Simulation summary

With r2SCAN molecular dynamics, we obtain for one impact of a neutral 50 eV Ar atom on H-passivated 2×1 Si(100) surface with each dimer atom capped by a single H (normal incidence, impact parameter 0.35 Å to H (1.4 Å above the top) and 0.28 Å to Si (at the top), slab at 0 K, depths below the host's highest atom, negative above it) (remark: one trajectory, not a mean) an E_kin,slab(t = 23.9 fs) of 15.67 eV, an E_kin,slab(t = 34.4 fs) of 37.65 eV, an E_kin,slab(t = 97.6 fs) of 13.95 eV, an E_kin,slab(t = 192.2 fs) of 12.55 eV, an E_kin,slab(t = 242.8 fs) of 12.04 eV and an E_kin,slab(t = 311 fs) of 8.84 eV.

With r2SCAN molecular dynamics, we obtain for one impact of a neutral 25 eV Ar atom on α-quartz SiO2(0001) with 9.7 geminal silanols per nm² after substituting F for 6.3 OH per nm² (incident along the normal, aimed at a point 0.1 Å from the highest Si atom, on a line that passes 1.10 Å from F 0.1 Å above the top and 1.50 Å from O 0.4 Å below the top, slab at 0 K, depths below the host's highest atom, negative above it) (remark: the total energy wasn't well conserved; one trajectory, not a mean) an E_kin,slab(t = 1.2 fs) of 0.00 eV, an E_kin,slab(t = 7.1 fs) of 0.00 eV, an E_kin,slab(t = 13 fs) of 0.05 eV, an E_kin,slab(t = 20.4 fs) of 2.41 eV, an E_kin,slab(t = 30.4 fs) of 11.45 eV and an E_kin,slab(t = 54.1 fs) of 9.83 eV.